Computed values

Ni3S4 [Fd-3m], neutral S vacancy, S-rich by DFT (r2SCAN) -> formation energy 1.57 eV
Heusler YAu2In [Fm-3m], neutral In vacancy, In-rich by DFT (r2SCAN) (remark: ends as Au on In's site beside a vacancy of Au) -> formation energy 1.16 eV
double perovskite Ba2ScTaO6 [Fm-3m], neutral Ba vacancy, Ba-rich by DFT (r2SCAN) -> formation energy 9.67 eV
tetragonal ScGeTaO6 [P4_2nm, tetragonal], neutral scandium vacancy defect, Sc-rich by DFT (r2SCAN) -> formation energy 13.33 eV
orthorhombic Cs2SiP2 [Ibam, orthorhombic], neutral silicon vacancy defect, Si-rich by r²SCAN+rVV10 (remark: ends as P on Si's site beside a vacancy of P) -> formation energy 2.67 eV
cubic Mg2Ge, neutral germanium vacancy defect, Ge-rich by DFT (r2SCAN) -> formation energy 3.12 eV
triclinic Hf7ZrO16 [P1, triclinic], neutral hafnium vacancy defect, site 1a at 0.05 0.55 0.07, Hf-rich by DFT (r2SCAN) -> formation energy 15.89 eV
orthorhombic KLi2As [Pmmn, orthorhombic], neutral arsenic vacancy defect, As-rich by DFT (r2SCAN) -> formation energy 4.09 eV
orthorhombic Mn5ON4 [Immm, orthorhombic], neutral oxygen vacancy defect, O-rich by DFT (r2SCAN) -> formation energy 3.45 eV
2H-SnS2 [P-3m1, trigonal], neutral tin vacancy defect, Sn-rich by r²SCAN+rVV10 -> formation energy 3.96 eV
orthorhombic Ca4AsNTe [Cmcm, orthorhombic], neutral nitrogen vacancy defect, N-rich by r²SCAN+rVV10 -> formation energy 3.42 eV
tetragonal LaCuOTe [P4/nmm, tetragonal], neutral copper vacancy defect, Cu-rich by DFT (r2SCAN) -> formation energy -0.13 eV